Simulation summary

| Formula | Space group | System | Functional | Remark | Result | measured |
|---|---|---|---|---|---|---|
| zincblende SiC | - | biaxial ε∥ = +2%, (111) plane | PBE0 | - | calculated minimum direct band gap 6.341 eV | unstrained SiC (3C, F-43m): smallest direct gap = 6.0 eV (298 K) |
| Y2BiTe | Fd-3m | - | SevenNet-0 (machine-learned potential) | - | bulk modulus 56 GPa | - |
| ZnSb2O6 | C2/m | at 20 GPa | HSE06 | - | me* 0.29 m₀ | - |
| Ta₃Ti₂W₃ | No. 71 | uniaxial strain ∥ [001]: -1.6% | BLYP | - | average DOS within approximately ±0.2 eV of the Fermi level 1.094 states/eV per atom | - |
| Zr₃MoRu₂Si₃ | No. 38 | - | r2SCAN | - | mean atomic volume 16.1 Å³/atom | - |
| CaLaAuGa | No. 131 | - | PBEsol | - | calculated Eg 0.00 eV | - |
| V₂Os | No. 164 | - | r2SCAN | - | mean atomic volume 13.5 Å³/atom | - |
| ordered Ge₂.₅Si₀.₅C₂ | No. 44 | at 9 gigapascals | PBEsol | - | calculated Eg 0.00 eV | - |
| ScGeTe₄ | No. 36 | - | r²SCAN+rVV10 | - | heat of formation -0.57 eV per atom | - |
| ordered In₀.₇₅Ga₀.₂₅Sb | No. 123 | - | PBEsol | - | heat of formation 0.03 eV per atom | - |
| Mn13CoIr2 | P4/mmm | - | vdW-DF2 | doubtful: it includes the strain energy of another functional's geometry | heat of formation 0.03 eV per atom | - |
| Mg₂Mo₄NiRh₅ | No. 139 | biaxial ε∥ = +1%, (001) plane | r2SCAN | - | a-axis lattice constant 3.975 Å; c 22.08 Å; crystallographic density Dx 9.571 g/cc; mean nearest-neighbour distance 2.686 Å; shortest Ni nearest-neighbour distance 2.729 Å; maximum first-shell bond length around nickel 2.811 Å | - |
| Mg₄Zn₃CdSe₈ | No. 5 | uniaxial strain ∥ [001]: +3% | HSE06 | - | mean atomic volume 25.6 Å³/atom | - |
| ordered PbS₀.₂₅Se₀.₇₅ | No. 65 | - | HSE06 | - | calculated minimum direct band gap 0.772 eV | - |
| W₂RuNi₂Si₄ | No. 156 | - | PBEsol | - | minimum optical phonon frequency ω_min at the Γ point (imaginary modes negative) 79.06 cm^-1 | - |
| VWGe4 | C2/m | -2.4% biaxial strain in the (100) plane | PBEsol | - | average DOS within approximately ±0.2 eV of the Fermi level 0.361 states/eV per atom; E_strained − E_unstrained 20.96 meV atom⁻¹; direction-averaged in-plane stress σip (positive for tension) -9.812 GPa | - |
| FeAu₃F₇ | No. 65 | - | PBEsol | - | 589 nm reflectivity 9.778 %; refractive index at 589 nm 1.884; optical extinction coefficient at a wavelength of 589 nm 0.188; refractive index at 193 nm 1.776 | - |
| Ga₄Al₂AsSb₅ | No. 5 | biaxial ε∥ = -1%, (001) plane | HSE06 | - | calculated minimum direct band gap 1.181 eV; mh* (harmonic average over directions) 0.143 m₀; E_strained − E_unstrained 2.103 meV atom⁻¹; direction-averaged in-plane stress σip (positive for tension) -1.155 GPa | - |
| ZrCrIr₆ | No. 123 | - | LDA | - | heat of formation -0.44 eV per atom | - |
| Mg₂Sc₃MnS₈ | No. 166 | - | HSE06 | - | calculated Eg 0.00 eV | - |
| NaSrHfNbO6 | F-43m | - | PBEsol | doubtful | mh* (harmonic average over directions) 1.467 m₀ | - |
| orthorhombic SrCuO₂ | - | - | LDA | - | average DOS within approximately ±0.2 eV of the Fermi level 0.170 states/eV per atom | - |
| Hf4NbFe5 | P4/mmm | spins alternating (110) planes | PBEsol | - | average DOS within approximately ±0.4 eV of the Fermi level 0.805 states/eV per atom; maximum local spin moment 0.228 μB; ΔE relative to the FM-initialized calculation 10.21 meV per Fe atom | - |
| rutile VO2 | P42/mnm | -0.75% uniaxial strain along [110] | r2SCAN | - | average DOS within approximately ±0.2 eV of the Fermi level 0.457 states/eV per atom; spin polarization near the Fermi level 100 %; maximum local spin moment 1.125 μB; E_strained − E_unstrained 0.933 meV atom⁻¹; σ (uniaxial, tension positive) -3.682 GPa | - |